formula & space group & functional & remark & result \\
\hline
CdHfAs$_{2}$O$_{8}$ & I$\bar{4}$m2, no. 119 & DFT (PBEsol) & - & wavenumber of the lowest-lying optical phonon at the Brillouin zone centre (negative if imaginary) 71.21 cm⁻¹; direction-averaged optical dielectric constant 4.122 \\
BiSbBr6 & R3 & PET-OMAD-S+D3(BJ) (machine-learned potential) & - & wavenumber of the lowest-lying optical phonon at the Brillouin zone centre (negative if imaginary) 41.37 cm⁻¹ \\
MnFe$_{2}$CoNi$_{2}$ & P2/m, no. 10 & PET-OMat-S (machine-learned potential) & - & wavenumber of the lowest-lying optical phonon at the Brillouin zone centre (negative if imaginary) 78.29 cm⁻¹ \\
MoGeSi & Cmcm, no. 63 & DFT (PBE) & - & wavenumber of the lowest-lying optical phonon at the Brillouin zone centre (negative if imaginary) 150.5 cm⁻¹ \\
LuTaO4 & Pc & SevenNet-0 (machine-learned potential) & - & wavenumber of the lowest-lying optical phonon at the Brillouin zone centre (negative if imaginary) 89.75 cm⁻¹ \\
Ti3NbCN3 & R3m & MACE-MPA-0 (machine-learned potential) & - & wavenumber of the lowest-lying optical phonon at the Brillouin zone centre (negative if imaginary) 123.7 cm⁻¹ \\
CdHg4Se4Te & Imm2 & PET-MAD-S 1.6+D3(BJ) (machine-learned potential) & - & wavenumber of the lowest-lying optical phonon at the Brillouin zone centre (negative if imaginary) 19.98 cm⁻¹ \\
WRuO$_{4}$ & Cmmm, no. 65 & PET-OMAD-S (machine-learned potential) & - & wavenumber of the lowest-lying optical phonon at the Brillouin zone centre (negative if imaginary) 58.25 cm⁻¹ \\
FeCo$_{2}$Ni & I$\bar{4}$m2, no. 119 & PET-OMat-S (machine-learned potential) & - & wavenumber of the lowest-lying optical phonon at the Brillouin zone centre (negative if imaginary) 188.4 cm⁻¹ \\
Fe$_{3}$Ni$_{2}$ & R$\bar{3}$m, no. 166 & EAM (force field) & - & wavenumber of the lowest-lying optical phonon at the Brillouin zone centre (negative if imaginary) 208.1 cm⁻¹ \\
ordered Cd$_{0.6}$Hg$_{0.4}$Se$_{0.2}$Te$_{0.8}$ & I$\bar{4}$m2, no. 119 & DFT (PBE) & - & wavenumber of the lowest-lying optical phonon at the Brillouin zone centre (negative if imaginary) 19.68 cm⁻¹ \\
TiVGe$_{2}$ & Imm2, no. 44 & PET-MAD-S 1.6 (machine-learned potential) & doubtful: it relaxed to a cell whose proportions differ from the given one's by over 8% & wavenumber of the lowest-lying optical phonon at the Brillouin zone centre (negative if imaginary) 49.67 cm⁻¹ \\
Y3Si2I & P-3m1 & PET-OMat-S (machine-learned potential) & - & wavenumber of the lowest-lying optical phonon at the Brillouin zone centre (negative if imaginary) 55.68 cm⁻¹ \\
NiCu$_{4}$ & C2/m, no. 12 & EAM (force field) & - & wavenumber of the lowest-lying optical phonon at the Brillouin zone centre (negative if imaginary) 125.8 cm⁻¹ \\
Zn2PBr & P3m1 & PBE+D3(BJ) & - & wavenumber of the lowest-lying optical phonon at the Brillouin zone centre (negative if imaginary) 50.84 cm⁻¹ \\
ordered Sb$_{2}$Se$_{1.5}$Te$_{1.5}$ & C2/m, no. 12 & DFT (PBEsol) & - & wavenumber of the lowest-lying optical phonon at the Brillouin zone centre (negative if imaginary) 40.56 cm⁻¹ \\